## Co$_{4}$Ni$_{6}$CuAg in I4/mmm
PBEsol+DMFT results
long-time d-shell moment in the paramagnet (maximum over sites): 1.179 μ_B
largest instantaneous d-shell magnetic moment: 1.722 μ_B
effective mass enhancement: 2.739